Simulation summary

zinc-blende GaSb (space group F-43m), B on Ga's site by hybrid DFT (HSE06) => only stable charge state 0.00 e
one W atom filling a monovacancy 3.7 Å beneath the Cu(110) surface by rev-vdW-DF2 => height of W relative to the top atomic plane of the clean surface -3.71 Å, off-site displacement of W 0.03 Å, shortest d(W–Cu) 2.57 Å, W Bader charge 0.51 e, maximum displacement of the host atoms 0.11 Å
the gas-phase reaction W(CO)5(NCMe) → W(CO)4(NCMe) + CO, NCMe: acetonitrile by a collision-limit estimate on CCSD(T)//PBE0-D3(BJ) (remark: not checked against measurements) => upper limit of log10 k∞ (k∞ in s⁻¹) at 200 °C 0.6, upper limit of log10 k∞ (k∞ in s⁻¹) at 300 °C 3.9, upper limit of log10 k∞ (k∞ in s⁻¹) at 400 °C 6.2
low quartz (silicon(IV) oxide), complex formed by C replacing O and a H interstitial (C_{O}–H_{i}), spin state with total moment 0 μB for defect charge +1 and 1 μB for defect charge 0 by DFT (r2SCAN) (remark: such values missed their lab check) => luminescence band width at 0 K for capture of an electron by the defect with charge +1 0.63 eV
Zr-doped o-HfO2 (Pca2₁) at 25% of the cation sites, with the dopants layered in successive adjacent cation planes perpendicular to a, variable-cell relaxation to zero stress, Hf24Zr8O64 supercell by DFT (r2SCAN) (remark: not checked against measurements) => ε_∞ (mean) 4.79
gaseous SiF3(dmae), name: (2-dimethylaminoethoxy)trifluorosilane by PBE0-D3(BJ)//ωB97X-D3(BJ) (remark: not checked against measurements) => vertical ionisation energy (VIE) 10.25 eV, adiabatic ionization energy (rearranged cation) 7.87 eV
bare (0001) face of alpha-phase Al2O3, ligand transfer O* + BBr3 → O-BBr2* + Br*, which hands Br to a top Al atom (originally bonded to 3 O), 1.37 nm² slab cell by ωB97M-V//r²SCAN+rVV10 (remark: not checked against measurements) => binding energy of the reactant on the surface before reaction (negative if bound) -2.43 eV, energy of reaction, separated reactants to product -3.33 eV
vitreous AlN, one N2 molecule, lowest-energy interstitial site of one cell, centre 1.93 Å from the nearest pristine host atom, shortest contact with the host N···Al 2.11 Å by r²SCAN+rVV10 (remark: not checked against measurements; a learned potential made the glass; bonds of the glass change; for the intact gas, which may also react with the glass; the gas is partly an ion, which semilocal DFT favours) => E_sol (vs. free gas, < 0 if bound) 1.77 eV, ZPE correction to the solution energy 0.08 eV
InGaZnO4 in a low-density amorphous state at 5.24 g/cm³, O atom (bonded to 2 In and 1 Ga at 1.87 to 2.13 Å), no defects, quench #2 by DFT (r2SCAN) (remark: such values missed their lab check; a learned potential made the glass) => C_Q(¹⁷O) 5.34 MHz, electric-field-gradient (EFG) asymmetry η 0.32
cubic SiC (3C, F-43m) with 3.12% of the carbon atoms replaced by gallium (1.5×10²¹ cm⁻³), periodic neutral impurities, r2SCAN lattice of the undoped host, spin-orbit coupling neglected by LAK on r²SCAN geometries (remark: not checked against measurements) => doping-induced shift of the lowest level of the split conduction band edge (minority spin) -0.179 eV, spectral weight of the lowest level of the split conduction band edge (minority spin) 31 %, shift of the second-lowest minority-spin CBM-derived level upon doping 0.119 eV, minority-spin spectral weight of the second-lowest level of the split conduction band edge 65 %
(110) face of bare molybdenum, ordered monolayer of the alkyne C8H6 (R-C≡CH → RCC* + ½ H2, R = phenyl), coverage 3.58 molecules nm⁻², 1 per surface cell by rev-vdW-DF2 (remark: this kind of calculation missed its lab check; such changes were mostly too negative) => work function shift relative to the uncoated surface -0.73 eV
gaseous SnH(NH2)2⁻, singlet, anion of: diamidohydridotin by ωB97X-D3(BJ) => zero-point energy 1.497 eV, lowest harmonic frequency 167 cm-1, maximum harmonic vibrational wavenumber 3583 cm-1
pair of neutral Te and Bi atoms in vacuum, head-on approach along the lowest potential curve found, at the stated c.m. energy by scalar-relativistic ωB97M-V (remark: not checked against measurements; lacks spin-orbit coupling, which matters here) => minimum internuclear distance at a collision energy of 1 eV 2.121 Å, minimum internuclear distance at a collision energy of 3 eV 2.035 Å, minimum internuclear distance at a collision energy of 10 eV 1.854 Å, minimum internuclear distance at a collision energy of 30 eV 1.616 Å, minimum internuclear distance at a collision energy of 100 eV 1.317 Å
reaction C2HCl3(g) → CCl2CH(g) + Cl(g), parent molecule: trichloroethylene by B2GP-PLYP-D3(BJ)//ωB97X-D3(BJ) (remark: not checked against measurements) => BDE at 0 K 3.99 eV
amorphous indium zinc oxide with an atomic In:Zn ratio of 1:1, O atom (bonded to 1 In and 2 Zn; 3.06 Å from the defect) at an O vacancy holding one H (charge +1; as H on metal; the missing O was bonded to 2 In and 1 Zn; nearest metals In at 2.0 Å, Zn at 2.1 Å, In at 2.2 Å, In at 3.1 Å and Zn at 3.7 Å) by DFT (r2SCAN) (remark: such values missed their lab check; a learned potential made the glass) => C_Q(¹⁷O) 4.70 MHz, electric-field-gradient (EFG) asymmetry η 0.27
slab model of the orthorhombic Pca21 HfO2 (101) surface (free-standing, 8 cation layers), c-axis polarization, 36 Å² cell, 3 H2O added to each surface, 1 H⁺ relocated from the positively poled to the negatively poled surface by r²SCAN+rVV10 (remark: not checked against measurements; some molecules are loosely bound and turn easily; sensitive to the arrangement of H; the k-mesh can miss a band edge) => ionization energy at the positive polar face 6.83 eV, ionization potential (IP) of the negative polar face 5.83 eV, depth of the conduction band minimum below the vacuum level of the positive polar face 2.01 eV, electron affinity χ of the negatively poled surface 1.01 eV, calculated band-gap energy (counting any surface states) 4.82 eV
bimolecular surface step from Al(N(CH3)2)2* + TiCl4* to Al(N(CH3)2)2Cl* + TiCl3* on Al3Ti(110) terminated by Al atoms by harmonic transition-state theory on r²SCAN+rVV10//rev-vdW-DF2 (remark: the same calculation in rev-vdW-DF2 missed its lab check on barriers; may include the slab's own magnetism) => log10 of the backward rate constant in site⁻¹ s⁻¹ at 300 °C and unit coverages 5.2
CH2C on Al/Sc-terminated Al3Sc(111) by optB88-vdW//rev-vdW-DF2 (remark: the same calculation in rev-vdW-DF2 missed its lab check) => formation energy with CH4(g) and H2(g) as reference states 2.23 eV
Al-doped β-Ga2O3 (C2/m, 1.67% of Ga sites substituted, 6.3×10²⁰ cm⁻³), dopants: neutral and periodic, site neighbors: 6 O, lattice: undoped r2SCAN, site symmetry: m, SOC: off by TASK on r²SCAN geometries (remark: not checked against measurements; another form is close in energy, and other methods may prefer it) => VBM energy of the doped crystal relative to the pristine VBM, after alignment at the host cores 0.007 eV, retained spectral weight at the valence band maximum (VBM) 100 %, projection of the VBM state onto Al 0.0 %, ΔE_CBM (doped minus undoped, host cores aligned) 0.017 eV, Bloch spectral weight of the CB edge 100 %, Al contribution to the conduction band minimum 0.3 %
reaction VO(OH)2(g) → V(OH)2(g) + O(g) by ωB97M-V//ωB97X-D3(BJ) (remark: not checked against measurements; unsure, as CCSD(T) disagrees) => BDE at 0 K 5.75 eV
additional F atom in a-Ti35Si22N43, mean across simulation boxes, uncorrected for zero-point motion by RPBE on rescaled r²SCAN geometries (remark: not checked against measurements; the glass itself settled at a site, which makes this unsure; for H in metallic glasses such barriers are mostly above the measured ones; a learned potential made the glass) => diffusion barrier 2.39 eV
reaction Ru(EtCp)(dmpd)* → Ru(cyclo[C(CHCH3)CHCHCHCH])(dmpd)* + H* on Ru(0001) precovered with 5.0 H per nm², 1.59 nm² cell, dmpd: 2,4-dimethylpentadienyl by harmonic transition-state theory on optB88-vdW//rev-vdW-DF2 (remark: the same calculation in rev-vdW-DF2 missed its lab check on clean surfaces' barriers; the search may have missed a lower arrangement of the layer; may be too fast, as any rise to the separated fragments isn't counted) => log10 k_fwd (s⁻¹) at 200 °C 9.5, log10 k_fwd (s⁻¹) at 300 °C 10.1, log10 k_fwd (s⁻¹) at 400 °C 10.6
anatase-type TiO2 with a clean exposed (101) plane, ordered monolayer of the phosphonic acid C2H7O3P (R-PO(OH)2 → RPO3H* + H*, R = ethyl, H* on a surface anion), coverage 2.58 molecules nm⁻², 1 per surface cell by optB88-vdW on rev-vdW-DF2 geometries (remark: this kind of calculation missed its lab check; such changes were mostly too negative) => ΔWF upon coating (vacuum-level offset, band bending not included) -1.60 eV
perovskite SrTiO3 supercell of 8 formula units with 1 Ti replaced by Ga and another 1 by Ta, lowest arrangement found, stress-free, space group R3, pseudocubic axes a ≤ b ≤ c by PBEsol on r²SCAN+rVV10 geometries (remark: not checked against measurements) => mean Sr Born charge Z* parallel to a 2.56 e, mean Born charge of strontium in the b direction 2.56 e, site-averaged BEC of Sr along c 2.56 e, mean Ti Born charge Z* parallel to a 6.84 e, mean Born charge of titanium in the b direction 6.84 e, site-averaged BEC of Ti along c 6.84 e
dissociation of adsorbed SiH2 into SiH* and H* on Si-terminated Mo5Si3(110) by harmonic transition-state theory on rev-vdW-DF2 (remark: this method missed its lab check on barriers) => log10 k_fwd (s⁻¹) at 200 °C 9.5, log10 k_fwd (s⁻¹) at 300 °C 10.0, log10 k_fwd (s⁻¹) at 400 °C 10.4, log10 of the backward rate constant in site⁻¹ s⁻¹ at 300 °C and unit coverages 7.5
O_i defect in amorphous In-Ga-Zn oxide, cation ratio In:Ga:Zn = 1:3:2, local structure when q = 0: peroxide unit, O–Ga/O–Zn = 1.92/2.12 Å for one O and 1.89/2.00 Å for the other, E_C − E_F = 0, energy referred to ½O2 by DD-PBE0 (remark: a learned potential made the glass; not checked against measurements, and a related check on crystals missed; a single hole may be bound too weakly; one site in one model) => ΔE_f (charge -1) -0.26 eV
gaseous Mo(cod)(CO)3⁺, doublet, cation of: tricarbonyl(1,5-cyclooctadiene)molybdenum by ωB97X-D3(BJ) => min. Hirshfeld spin on one CO ligand 0.01, highest CO ligand spin population (Hirshfeld) 0.10
tetragonal (P42/nmc) HfO2 with Sc on 6.25% of the cation sites and compensating vacancies on 1.56% of the O sites, clamped to the polar phase's (111) plane at +3% biaxial strain, in its own lowest orientation, one quasi-random Hf30Sc2O63 cell by r²SCAN+rVV10 (remark: not checked against measurements; the tetragonal cell is distorted, and is tetragonal only on average) => minimum pseudocubic lattice parameter 5.095 Å, intermediate pseudocubic lattice parameter 5.099 Å, longest edge of the pseudocubic cell 5.222 Å
Pt (platinum) (space group Fm-3m, no. 225), adsorbed S* on the (111) facet, S adsorbed at the close-packed B step (triangular microfacet), coordinated to 2 Pt at its upper edge and 1 at its base, one adsorbate every 8.3 Å along the step, unreconstructed stepped (332) with 12.8 Å wide terraces by DFT-PBEsol (remark: not checked against measurements; on a coarse k-mesh; may be a saddle) => relative energy (lowest-energy step site set to zero) 0.41 eV
Sn adatom on a freestanding 2H-MoS2 monolayer by hybrid DFT (HSE06) (remark: such values missed their lab check) => double donor level (2+/+) above E_v 0.18 eV, double donor level (2+/+) below E_c 2.04 eV, vacuum-aligned ε(+2/+1) -6.19 eV, donor level (+/0) above E_v 1.31 eV, donor level (+/0) below E_c 0.91 eV, vacuum-aligned ε(+1/0) -5.06 eV
CpRh(C2H4)2/purge/H2O/purge sequence for thermal Rh ALD on Rh(111), doses: 10 Pa for 2 s then 100 Pa for 10 s, with 5 s purges by a mean-field microkinetic model on optB88-vdW//rev-vdW-DF2 (worse than guessing on published processes) (remark: this model missed its lab check; the model has no sink for the precursor's carbon, so any that stays limits growth) => lower limit of the ALD temperature window (scanned from 50 to 400 °C) 375 °C
the Σ29 (520)[001] symmetric tilt grain boundary in CsCl-type RuAl by RPBE (remark: not checked against measurements; a lower structure may exist) => work of separation per unit area 3.17 J/m²